Calculated properties

tetragonal TiTa3Mo2 (space group P4/mmm) by DFT-r2SCAN → unscreened free-electron (Drude) plasma energy 5.74 eV, minimum principal-axis bare plasma energy ħω_p,min 3.98 eV, lowest plasmon energy ħω_pl 14.72 eV, plasmonic figure of merit −ε′/ε″ at 633 nm 0.10, total solar absorptance of an opaque surface 36 %, visible light transmission (VLT) through a 10 nm film 23 %
orthorhombic Ti2Pd8P (space group Immm) by DFT-r2SCAN → unscreened free-electron (Drude) plasma energy 2.82 eV, minimum principal-axis bare plasma energy ħω_p,min 1.71 eV, total solar absorptance of an opaque surface 43 %, visible light transmission (VLT) through a 10 nm film 14 %, bandwidth of hyperbolic dispersion 0.00 eV, mean imaginary part of the interband dielectric function from 800 to 2500 nm 27
tetragonal Ti2PtGa2 (space group P4/mbm) by DFT-r2SCAN → unscreened free-electron (Drude) plasma energy 2.23 eV, minimum principal-axis bare plasma energy ħω_p,min 1.89 eV, lowest plasmon energy ħω_pl 17.03 eV, total solar absorptance of an opaque surface 47 %, visible light transmission (VLT) through a 10 nm film 20 %, bandwidth of hyperbolic dispersion 0.00 eV
monoclinic Zr5W (space group Cm) by DFT-r2SCAN → unscreened free-electron (Drude) plasma energy 3.68 eV, minimum principal-axis bare plasma energy ħω_p,min 3.09 eV, lowest plasmon energy ħω_pl 17.09 eV, plasmonic figure of merit −ε′/ε″ at 633 nm 0.15, total solar absorptance of an opaque surface 38 %, visible light transmission (VLT) through a 10 nm film 24 %
rhombohedral KCu4As2 (space group R-3m) by DFT-r2SCAN → unscreened free-electron (Drude) plasma energy 4.00 eV, minimum principal-axis bare plasma energy ħω_p,min 0.39 eV, lowest plasmon energy ħω_pl 1.48 eV, width of the transparent window on the high-energy side of the plasmon 0.00 eV, total solar absorptance of an opaque surface 55 %, visible light transmission (VLT) through a 10 nm film 38 %
monoclinic ScHf3S6 (space group C2/m) by DFT-r2SCAN → unscreened free-electron (Drude) plasma energy 4.11 eV, minimum principal-axis bare plasma energy ħω_p,min 3.43 eV, lowest plasmon energy ħω_pl 20.58 eV, plasmonic figure of merit −ε′/ε″ at 633 nm 0.11, total solar absorptance of an opaque surface 56 %, visible light transmission (VLT) through a 10 nm film 76 %
orthorhombic Ca3Ir4Ge4 (space group Immm) by DFT-r2SCAN → unscreened free-electron (Drude) plasma energy 3.57 eV, minimum principal-axis bare plasma energy ħω_p,min 2.13 eV, lowest plasmon energy ħω_pl 15.99 eV, plasmonic figure of merit −ε′/ε″ at 633 nm 0.03, total solar absorptance of an opaque surface 45 %, visible light transmission (VLT) through a 10 nm film 27 %
ZrIn5 (space group Cm) by DFT-r2SCAN → unscreened free-electron (Drude) plasma energy 5.03 eV, minimum principal-axis bare plasma energy ħω_p,min 4.43 eV, lowest plasmon energy ħω_pl 12.16 eV, plasmonic figure of merit −ε′/ε″ at 633 nm 0.36, total solar absorptance of an opaque surface 29 %, visible light transmission (VLT) through a 10 nm film 11 %
monoclinic AgGa2Sn (space group C2/c) by DFT-r2SCAN → unscreened free-electron (Drude) plasma energy 7.09 eV, minimum principal-axis bare plasma energy ħω_p,min 5.20 eV, lowest plasmon energy ħω_pl 12.63 eV, plasmonic figure of merit −ε′/ε″ at 633 nm 1.3, total solar absorptance of an opaque surface 17 %, visible light transmission (VLT) through a 10 nm film 15 %
cubic YSc6Se8 (space group Fm-3m) by DFT-r2SCAN → unscreened free-electron (Drude) plasma energy 4.13 eV, lowest plasmon energy ħω_pl 1.92 eV, width of the transparent window on the high-energy side of the plasmon 0.00 eV, total solar absorptance of an opaque surface 51 %, visible light transmission (VLT) through a 10 nm film 90 %, mean imaginary part of the interband dielectric function from 800 to 2500 nm 4.4
rhombohedral LaSc2Cu2Ga2 (space group R-3m) by DFT-r2SCAN → unscreened free-electron (Drude) plasma energy 2.16 eV, minimum principal-axis bare plasma energy ħω_p,min 2.10 eV, lowest plasmon energy ħω_pl 12.98 eV, total solar absorptance of an opaque surface 48 %, visible light transmission (VLT) through a 10 nm film 28 %, bandwidth of hyperbolic dispersion 0.00 eV
tetragonal HfZr9Zn2 (space group P4/mmm) by DFT-r2SCAN → unscreened free-electron (Drude) plasma energy 2.76 eV, minimum principal-axis bare plasma energy ħω_p,min 2.28 eV, lowest plasmon energy ħω_pl 16.39 eV, plasmonic figure of merit −ε′/ε″ at 633 nm 0.31, total solar absorptance of an opaque surface 35 %, visible light transmission (VLT) through a 10 nm film 21 %